Calculated properties

According to PBEsol on HSE06 geometries, a pair made of an As-on-Ga antisite and a Ga vacancy in zinc blende gallium monoarsenide (charge 0, spin 1/2, about C1 symmetry, nucleus: As with 4 Ga at 2.46 to 2.48 Å, 4.06 Å from the atom with the most spin) (remark: probably depends on the cell's size) has a ⁷⁵As nuclear quadrupole coupling constant of 16.4 MHz and a Voronoi spin population of the atom of 0.037 electrons.